Computed values

a substitutional chlorine impurity (Cl_O) in low-density (5.53 g cm⁻³) amorphous InGaZnO$_{4}$ (on the oxygen site formerly bound to zinc at 2.07 and 2.17 Å and to indium at 2.09 and 2.15 Å) was studied in r²SCAN (remark: a learned potential made the glass; not checked against measurements; one site in one model; includes a lasting rearrangement of the glass), where its Fermi level, counted upwards from the conduction band minimum, at which the ion takes two electrons and parts into a neutral O vacancy and a distant ion (charge +1) equals 0.58 eV.
a single F-for-O substitution in an amorphous oxide with cation composition In:Ga:Zn = 3:1:1 (O site originally coordinated by three Zn (1.96, 2.06, 2.14 Å) and one In (2.08 Å)) was studied in HISS (remark: a learned potential made the glass; not checked against measurements; one site in one model), where its Fermi level, counted upwards from the conduction band minimum, at which the ion takes two electrons and parts into a neutral O vacancy and a distant ion (charge +1) equals 0.71 eV.